V4AgLuO12 (space group P-1, No. 2) (ε_biax = +1% in the (001) plane) was studied in DFT-PBEsol, where its maximum distance from O to its first-shell neighbors equals 2.036 Å and its strain along the (001) plane normal equals -0.735 %.
VMnO4 (space group P21/c, No. 14) (ε_biax = +1.6% in the (010) plane) was studied in DFT-PBE, where its maximum distance from O to its first-shell neighbors equals 1.985 Å and its strain along the (010) plane normal equals -2.105 %.
Within DFT (LDA), GeSi2O6 (space group C222) is found to have a maximum distance from O to its first-shell neighbors of 1.720 Å.
Within DFT-PBEsol, In2GeSiO7 (space group Cm, No. 8) (uniaxial strain ∥ [100]: -1.5%) is found to have a maximum distance from O to its first-shell neighbors of 1.766 Å and an average lateral strain of 0.500 %.
Within DFT-PBE, Zn5MgO6 (space group Cm, No. 8) (ε_biax = -1.6% in the (001) plane) is found to have a maximum distance from O to its first-shell neighbors of 2.010 Å and a strain along the (001) plane normal of 1.755 %.
AgNaH2O2 (space group Pma2, No. 28) (ε_biax = -1.2% in the (010) plane) was studied in DFT-PBEsol, where its maximum distance from O to its first-shell neighbors equals 0.989 Å and its strain along the (010) plane normal equals 1.064 %.
BiScO3 (space group Cc, No. 9) (ε_biax = -3.6% in the (100) plane) was studied in DFT-PBEsol, where its maximum distance from O to its first-shell neighbors equals 2.418 Å and its strain along the (100) plane normal equals 2.560 %.
Within DFT-PBEsol, lithium niobate (LiNbO3) (space group C2/m, No. 12) (ε_biax = +1% in the (001) plane) is found to have a maximum distance from O to its first-shell neighbors of 2.081 Å and a strain along the (001) plane normal of 0.447 %.
Within DFT-PBE, silica (SiO2) (space group P212121, No. 19) (ε_biax = -0.75% in the (100) plane) is found to have a maximum distance from O to its first-shell neighbors of 1.626 Å and a strain along the (100) plane normal of -0.262 %.
NbV2TiO8 (space group C2/m, No. 12) (ε_biax = +2.4% in the (010) plane) was studied in DFT-PBE, where its maximum distance from O to its first-shell neighbors equals 2.079 Å and its strain along the (010) plane normal equals -1.327 %.
Within DFT-r2SCAN, LuNbO4 (space group P2/c) (+1.5% biaxial strain in the (001) plane) is found to have a maximum distance from O to its first-shell neighbors of 1.972 Å and a strain along the (001) plane normal of -1.088 %.
Within DFT-PBEsol, ScInO3 (space group C2/m, No. 12) (at a pressure of 5 GPa) is found to have a maximum distance from O to its first-shell neighbors of 2.403 Å and a volume strain ε_V of -3.030 %.
Within DFT-r2SCAN, FeOF (space group Pmn21) is found to have a maximum distance from O to its first-shell neighbors of 1.908 Å.
Within DFT-PBE, sodium orthostannate (Na4SnO4) (space group P-1, No. 2) (uniaxial strain ∥ [001]: -1%) is found to have a maximum distance from O to its first-shell neighbors of 2.007 Å and an average lateral strain of 0.308 %.
GeSiO4 (space group Cmmm) (+2% biaxial strain in the (001) plane) was studied in DFT-PBEsol, where its maximum distance from O to its first-shell neighbors equals 1.977 Å and its strain along the (001) plane normal equals -1.066 %.
Within DFT-PBE, WNbO4 (space group Pmn21, No. 31) (ε_biax = +2.4% in the (001) plane) is found to have a maximum distance from O to its first-shell neighbors of 2.101 Å and a strain along the (001) plane normal of -2.875 %.
SnCdGe2O7 (space group C2, No. 5) (uniaxial strain ∥ [100]: -2%) was studied in DFT-r2SCAN, where its maximum distance from O to its first-shell neighbors equals 1.766 Å and its average lateral strain equals 0.744 %.
Within DFT-PBEsol, zinc metastannate (ZnSnO3) (space group C2/m, No. 12) (uniaxial strain ∥ [010]: -1%) is found to have a maximum distance from O to its first-shell neighbors of 2.187 Å and an average lateral strain of 0.329 %.
tungsten dioxydibromide (WO2Br2) (space group Pmma, No. 51) (uniaxial strain ∥ [100]: -0.5%) was studied in rev-vdW-DF2, where its maximum distance from O to its first-shell neighbors equals 1.892 Å and its average lateral strain equals 0.123 %.
Within DFT-PBEsol, NbTaTl2S5O (space group Pmmm, No. 47) (at a pressure of 1 GPa) is found to have a maximum distance from O to its first-shell neighbors of 2.208 Å and a volume strain ε_V of -0.992 %.
Within DFT-PBEsol, CuSrBaO3 (space group Imm2, No. 44) (ε_biax = -1.5% in the (001) plane) is found to have a maximum distance from O to its first-shell neighbors of 1.986 Å and a strain along the (001) plane normal of 1.054 %.
Within DFT-PBEsol, SiCO4 (space group P21, No. 4) (ε_biax = +2.4% in the (001) plane) is found to have a maximum distance from O to its first-shell neighbors of 1.629 Å and a strain along the (001) plane normal of -1.037 %.
Within DFT-PBEsol, TaNbO5 (space group Pmn21) (-3% biaxial strain in the (001) plane) is found to have a maximum distance from O to its first-shell neighbors of 2.300 Å and a strain along the (001) plane normal of 2.670 %.
Within DFT-PBEsol, orthorhombic perovskite scandium aluminate (ε_biax = -0.75% in the (010) plane) is found to have a maximum distance from O to its first-shell neighbors of 2.297 Å and a strain along the (010) plane normal of 0.717 %.
Within DFT-r2SCAN, lanthanum aluminate (LaAlO3) (space group Imma, No. 74) (ε_biax = +2.4% in the (001) plane) is found to have a maximum distance from O to its first-shell neighbors of 1.948 Å and a strain along the (001) plane normal of -1.168 %.
SnGe2SiO8 (space group C2/m, No. 12) (ε_biax = -1% in the (001) plane) was studied in DFT-r2SCAN, where its maximum distance from O to its first-shell neighbors equals 2.028 Å and its strain along the (001) plane normal equals 1.050 %.
NbTaO4 (space group Pmmm, No. 47) was studied in DFT-r2SCAN, where its maximum distance from O to its first-shell neighbors equals 2.098 Å.
Zr2PbBaO6 (space group Amm2, No. 38) was studied in DFT-PBEsol, where its maximum distance from O to its first-shell neighbors equals 2.189 Å.
Within DFT-PBE, TaNbV2O10 (space group Amm2) (+2% biaxial strain in the (001) plane) is found to have a maximum distance from O to its first-shell neighbors of 1.983 Å and a strain along the (001) plane normal of -1.042 %.
β-Y2Si2O7 (space group C2/m) (-2% biaxial strain in the (100) plane) was studied in DFT-r2SCAN, where its maximum distance from O to its first-shell neighbors equals 1.639 Å and its strain along the (100) plane normal equals 1.652 %.
Within DFT-PBEsol, MgCd3Zn4O8 (space group Pm) (+0.75% uniaxial strain along [001]) is found to have a maximum distance from O to its first-shell neighbors of 2.218 Å and an average lateral strain of -0.288 %.
monoclinic tungsten trioxide (space group P21/c, No. 14) (ε_biax = +1% in the (001) plane) was studied in DFT-PBEsol, where its maximum distance from O to its first-shell neighbors equals 2.059 Å and its strain along the (001) plane normal equals -0.633 %.